The (131) surface of YPb2 (space group Cmcm) was studied in r²SCAN, where its electron work function equals 3.80 eV.